DFT results

| Formula | Space group | Case | Method | Remark | Result |
|---|---|---|---|---|---|
| PHF2 | P212121 | at 6 GPa | PET-OMat-S+D3(BJ) (machine-learned potential) | - | cell volume per atom 10.0 Å³/atom |
| As2MgNa2Zn | P-4m2, tetragonal | ε_biax = +1% in the (001) plane | DFT-LDA | - | cell volume per atom 20.5 Å³/atom |
| Li3BiO4 | Pmn21 | - | HSEsol | - | theoretical electronic band gap 2.82 eV |
| AgCd4Ga2Ir | R3m, rhombohedral | - | DFT (PBE) | - | theoretical electronic band gap 0.00 eV |
| CdSe2Sn | P4/mmm, tetragonal | -1.2% axial strain in the [001] direction | PET-OMAD-S (machine-learned potential) | - | energy difference ΔE with respect to the unstrained lattice 1.341 meV atom⁻¹; σ (uniaxial, tension positive) -1.474 GPa |
| Bi2Co2O7Rb2 | C2/m, monoclinic | - | PBE+U | - | E_f -1.54 eV per atom |
| cubic O3SrZr | - | geometry optimized under 5 GPa from a Pmmm cell | DFT (PBEsol) | - | enthalpy difference with respect to the Pm-3m structure 0.00 meV atom⁻¹ |
| TiSiC2 | R3m | - | DFT (PBEsol) | - | cell volume per atom 11.6 Å³/atom |
| Cu4Ga2Zr3 | P-62m, hexagonal | - | SevenNet-0 (machine-learned potential) | - | bulk elastic modulus 130 GPa |
| AuFePt2 | P4/mmm, tetragonal | - | rSCAN | not the ground state | net magnetization 1.07 μ_B/atom |
| ordered Ge2.5Si0.5N4 | I-4, tetragonal | - | mBJ | - | theoretical smallest direct gap 3.906 eV |
| CdO8Sn2Zn3 | Pm, monoclinic | - | AM05 | - | harmonic average of the effective mass of holes over crystal directions 1.218 m_e |
| MnMoS3 | P2_1/m, monoclinic | - | MACE-MPA-0 (machine-learned potential) | not the ground state | cell volume per atom 17.6 Å³/atom |
| AlCu2Pt | R-3m, rhombohedral | - | WC | - | density of electronic states g(E) within roughly 0.2 eV on either side of the Fermi level 0.392 states/eV per atom; mean Fermi velocity ⟨v_F⟩ 6.340 10⁵ m/s |
| Ag2K2SeTe | P4mm, tetragonal | +2.4% axial strain in the [001] direction | revPBE | - | cell volume per atom 30.7 Å³/atom |
| GaN3Sc2 | P-3m1, trigonal | same cell size and shape as Sc2AlN3 | DFT (PBEsol) | - | average nearest-neighbour interatomic distance 2.159 Å; mean bond length between the Ga site and its 6 nearest neighbours 2.129 Å |